Calculated properties

Within r²SCAN, F1 H3 K2 Mg1 [Immm, #71] (+2% (001) biaxial strain, out-of-plane dimension fixed) is found to have a calculated smallest direct gap of 4.410 eV.
Within OFR2, Ca1 Se3 Sr2 [P3̄m1, #164] is found to have a mean electron effective mass of 0.39 electron masses.
Within r²SCAN, Be1 Te4 Zn3 [P3m1, #156] is found to have a lattice constant a of 4.233 Å, a lattice constant c of 13.98 Å, a density of 5.478 g/cm³ and a mean distance to the nearest neighbour of 2.573 Å.
Mg2 S3 Te2 Zn3 [R3m, #160] was studied in PBEsol, where its shear modulus (Hill average) equals 20.40 GPa, its Young's modulus (Hill average) equals 54.41 GPa, its elastic constant C11 equals 84.39 GPa, its elastic constant C12 equals 40.75 GPa and its elastic constant C13 equals 34.13 GPa.